Calculated properties

Calculations on ordered LaGaTeSe₀.₅S₀.₅ (No. 6) with PBEsol yield an effective mass of electrons of 0.70 m₀.
Calculations on ZnGeS3 (R-3) with rev-vdW-DF2 yield a calculated energy gap of 0.7 eV.
With PBEsol, we obtain for Pd₆Ag₂B (No. 225) a density of states within about 0.2 eV of the Fermi energy of 0.496 states/eV per atom.
Calculations on the point defect Cl_N (site 3 of 3) in Y₂C₃N₆ (No. 12) (x_Cl = 4.17%) with HSE06 yield a calculated maximum gap around the Fermi energy of 3.696 eV and a calculated HOMO-LUMO gap of 3.696 eV.
Calculations on CaP (No. 189) with r2SCAN yield a calculated maximum gap around the Fermi energy of 0.610 eV and a calculated HOMO-LUMO gap of 0.610 eV.
With r2SCAN+SOC, we obtain for the (110) surface of BaPt3As (Cmcm) (10.9 Å film) (remark: doubtful: it includes the strain energy of another functional's geometry) a γ_surf of 0.8 J/m2.
Calculations on SrSbO₂Cl (No. 11) with PBEsol yield a volume per atom of 21 Å³/atom.
Calculations on the point defect Ga_Si (site 1 of 2) in Hf₂MoPtSi₂ (No. 26) (1/8 substitution) with PET-OMat-S (machine-learned potential) yield a substitution energy of 0.9 eV.
Calculations on the point defect Bi_S (site 1 of 2) in InPS₂Se₂ (No. 1) (1/12 substitution) with r2SCAN+D3(BJ) yield a net μ_spin per cell of 1 μ_B and a largest local spin magnetic moment μ_spin of 0.310 μ_B.
Calculations on CaZrGe₂O₇ (No. 5) with r2SCAN yield an effective mass of electrons of 0.50 m₀.
Calculations on ordered Sc₀.₂In₀.₈N (No. 8) with optB88-vdW yield an effective mass of electrons of 0.14 m₀.
Calculations on Bi substituting for Si (next to 3 Ge, 2 Si and 5 W) in W4Ge3Si5 (Amm2) (1 in 15) with r2SCAN yield a density of states within about 0.4 eV of the Fermi energy of 0.164 states/eV per atom.
With r2SCAN+rVV10, we obtain for BaSrSnO₄ (No. 63) a calculated maximum gap around the Fermi energy of 3.429 eV and a calculated HOMO-LUMO gap of 3.429 eV.
With HSE06, we obtain for a neutral O vacancy (site 1 of 5) in LuScHfO5 (Cmc21) (32-atom cell) a calculated maximum gap around the Fermi energy of 3.701 eV and a calculated HOMO-LUMO gap of 2.211 eV.
Calculations on RuAgBi₂O₆ (No. 146) with mTASK yield a largest local spin magnetic moment μ_spin of 2.063 μ_B.
With HSE12s, we obtain for Mo substituting for Fe in CaFeNiSi2 (I-4m2) (1 in 5) a density of states within about 0.4 eV of the Fermi energy of 0.296 states/eV per atom.